Q: What does PBE0-D3(BJ) give for the gas-phase reaction ZrEt4 + H2S → ZrEt3(SH) + C2H6 (remark: not checked against measurements)?
A: The reaction enthalpy change, ΔH$_{rxn}$ (298 K) is -156.4 kJ mol⁻¹ and the entropy of reaction at 298 K and 1 bar is -11 J/(mol K).

Task: estimate the ωB97M-V//ωB97X-D3(BJ) result for GeCl$_4$ + SiH$_4$ → GeCl$_3$SiH$_3$ + HCl (silylation, gas phase) (remark: not checked against measurements).
Answer: enthalpy change from reactants to products at 298 K 36.2 kJ mol⁻¹, free enthalpy of reaction Δ$_r$G at 100 °C and 1 bar 28.4 kJ mol⁻¹, free enthalpy of reaction Δ$_r$G at 200 °C and 1 bar 26.6 kJ mol⁻¹, free enthalpy of reaction Δ$_r$G at 300 °C and 1 bar 24.7 kJ mol⁻¹ and free enthalpy of reaction Δ$_r$G at 400 °C and 1 bar 22.8 kJ mol⁻¹

Task: estimate the r2SCAN-D4//ωB97X-D3(BJ) result for the gas-phase formation of VH(O)Cl$_2$ and AlH$_2$Cl from VOCl$_3$ and AlH$_3$ via ligand exchange (remark: not checked against measurements).
Answer: enthalpy change from reactants to products at 298 K -16.5 kJ mol⁻¹

Task: estimate the RPBE//PBE0-D3(BJ) result for the gas-phase reaction Hf(N(CH3)2)4 → Hf(N(CH3)2)3(CH3N) + CH3 (remark: not checked against measurements).
Answer: molar enthalpy of reaction at 298 K 280.4 kJ mol⁻¹

Q: What does rev-vdW-DF2//PBE0-D3(BJ) give for the gas-phase reaction Hacac → CH3C(O)CHCCH2 + H2O (Hacac: acetylacetone (enol)) (remark: not checked against measurements)?
A: The molar enthalpy of reaction at 298 K is 176.5 kJ mol⁻¹.

Task: estimate the rev-vdW-DF2//PBE0-D3(BJ) result for the gas-phase reaction Zn(C2H5)F → ZnHF + C2H4 (remark: not checked against measurements).
Answer: molar enthalpy of reaction at 298 K 102.3 kJ mol⁻¹

Q: What does CCSD(T)//ωB97X-D3(BJ) give for the gas-phase addition MoO2F2 + CH3OH → MoO(CH3O)(OH)F2 (remark: not checked against measurements)?
A: The enthalpy change from reactants to products at 298 K is -35.2 kJ mol⁻¹.

Q: What does ωB97M-V//ωB97X-D3(BJ) give for the gas-phase reaction HfCp2Cl2 + Si(OH)2(OSiH3)2 → Hf(OSi(OH)(OSiH3)2)CpCl2 + CpH (second reactant: a molecular model of a geminal silanol; surface modeled: silica) (remark: not checked against measurements)?
A: The enthalpy change from reactants to products at 298 K is -22.6 kJ mol⁻¹, the free enthalpy of reaction Δ$_r$G at 100 °C and 1 bar is -21.4 kJ mol⁻¹, the free enthalpy of reaction Δ$_r$G at 200 °C and 1 bar is -19.9 kJ mol⁻¹, the free enthalpy of reaction Δ$_r$G at 300 °C and 1 bar is -18.2 kJ mol⁻¹ and the free enthalpy of reaction Δ$_r$G at 400 °C and 1 bar is -16.2 kJ mol⁻¹.

Task: estimate the ωB97M-V//PBE0-D3(BJ) result for the gas-phase reaction Rh(tfac)3 + H2 → RhH(tfac)2 + Htfac (tfac: trifluoroacetylacetonato) (remark: not checked against measurements).
Answer: reaction enthalpy change, ΔH$_{rxn}$ (298 K) 65.8 kJ mol⁻¹, ΔG (298 K, 1 bar) 40 kJ mol⁻¹, ΔG (500 K, 1 bar) 21 kJ mol⁻¹ and ΔG (700 K, 1 bar) 3 kJ mol⁻¹

Task: estimate the CCSD(T)//PBE0-D3(BJ) result for the gas-phase reaction AlH2(Me-amd) → AlH + HMe-amd (HMe-amd: N,N'-dimethylacetamidine, Me-amd: N,N'-dimethylacetamidinate) (remark: not checked against measurements).
Answer: molar enthalpy of reaction at 298 K 304.5 kJ mol⁻¹

Q: What does r2SCAN-D4//ωB97X-D3(BJ) give for the gas-phase oxidative addition Rh(acac)(CO) + CH3CH2I → Rh(C2H5)(acac)I(CO) (acac: acetylacetonate) (remark: the same calculation in ωB97M-V missed its lab check on transition metals' reaction enthalpies)?
A: The enthalpy change from reactants to products at 298 K is -192.7 kJ mol⁻¹.

Task: estimate the CCSD(T)//ωB97X-D3(BJ) result for the gas-phase ligand exchange Al(CH3CH(CH3)O)(CH3)2 + Zn(C2H5)2 → Al(C2H5)(CH3)2 + Zn(CH3CH(CH3)O)(C2H5) (remark: not checked against measurements).
Answer: enthalpy change from reactants to products at 298 K 79.9 kJ mol⁻¹

Q: What does rev-vdW-DF2//PBE0-D3(BJ) give for the gas-phase reaction Ir(EtCp)(cod) → IrH(cod) + cyclo[C(CHCH3)CHCHCHCH] (cod: 1,5-cyclooctadiene) (remark: not checked against measurements)?
A: The molar enthalpy of reaction at 298 K is 309.7 kJ mol⁻¹.

Q: What does PW6B95-D3(BJ)//ωB97X-D3(BJ) give for the addition reaction MoO$_2$I$_2$ + NH$_3$ → Mo(NH$_2$O)(OH)I$_2$ in the gas phase (remark: not checked against measurements)?
A: The enthalpy change from reactants to products at 298 K is 175.9 kJ mol⁻¹.

Q: What does PW6B95-D3(BJ)//ωB97X-D3(BJ) give for the gas-phase addition OsO4 + H2 → OsO2(OH)2 (remark: not checked against measurements)?
A: The enthalpy change from reactants to products at 298 K is -131.3 kJ mol⁻¹.

Q: What does ωB97M(2)//PBE0-D3(BJ) give for the gas-phase reaction Hf(N(CH3)2)4 → Hf(CH3NCH2)(N(CH3)2)2 + HN(CH3)2 (remark: not checked against measurements)?
A: The molar enthalpy of reaction at 298 K is 252.9 kJ mol⁻¹.

Q: What does r2SCAN-D4//ωB97X-D3(BJ) give for NbCl$_5$ + SiHCl$_3$ → Nb(SiCl$_3$)Cl$_4$ + HCl (silylation, gas phase) (remark: not checked against measurements)?
A: The enthalpy change from reactants to products at 298 K is 107.8 kJ mol⁻¹.

Q: What does RPBE//PBE0-D3(BJ) give for the gas-phase reaction cyclo[C(CH2CH3)(SiH3)CHCHCHCH] → cyclo[C(SiH3)CHCHCHCH] + C2H5?
A: The molar enthalpy of reaction at 298 K is 235.9 kJ mol⁻¹.

Task: estimate the PBE0-D3(BJ)//ωB97X-D3(BJ) result for the gas-phase reaction CoCp(CO) + Si(OH)(OSiH3)3 → CoH(OSi(OSiH3)3)Cp(CO) (second reactant: a molecular model of a lone silanol; surface modeled: silica) (remark: not checked against measurements).
Answer: enthalpy change from reactants to products at 298 K 22.0 kJ mol⁻¹

Task: estimate the r2SCAN-D4//ωB97X-D3(BJ) result for the gas-phase ligand exchange SiCl4 + AlH3 → SiHCl3 + AlH2Cl (remark: not checked against measurements).
Answer: enthalpy change from reactants to products at 298 K -78.1 kJ mol⁻¹

Q: What does ωB97M-V//PBE0-D3(BJ) give for the gas-phase reaction Ru(EtCp)Et(CO)2 + NH3 → Ru(EtCp)(NH2)(CO)2 + C2H6 (remark: not checked against measurements)?
A: The reaction enthalpy change, ΔH$_{rxn}$ (298 K) is 17.3 kJ mol⁻¹, the ΔG (298 K, 1 bar) is 14 kJ mol⁻¹, the ΔG (500 K, 1 bar) is 10 kJ mol⁻¹ and the ΔG (700 K, 1 bar) is 7 kJ mol⁻¹.

Task: estimate the PBE0-D3(BJ)//ωB97X-D3(BJ) result for the gas-phase formation of MoO$_2$BrCl and SiH$_2$BrCl from MoO$_2$Br$_2$ and SiH$_2$Cl$_2$ via ligand exchange (remark: not checked against measurements).
Answer: enthalpy change from reactants to products at 298 K 9.3 kJ mol⁻¹

Q: What does ωB97M-V//PBE0-D3(BJ) give for the gas-phase reaction PH2(NMe2) → PH + HNMe2 (remark: not checked against measurements)?
A: The reaction enthalpy change, ΔH$_{rxn}$ (298 K) is 218.1 kJ mol⁻¹, the ΔG (298 K, 1 bar) is 174 kJ mol⁻¹, the ΔG (500 K, 1 bar) is 145 kJ mol⁻¹ and the ΔG (700 K, 1 bar) is 116 kJ mol⁻¹.

Q: What does ωB97M(2)//PBE0-D3(BJ) give for the gas-phase reaction TiCp2Me2 + NH3 → TiCpMe2(NH2) + CpH (remark: not checked against measurements)?
A: The reaction enthalpy change, ΔH$_{rxn}$ (298 K) is 89.3 kJ mol⁻¹.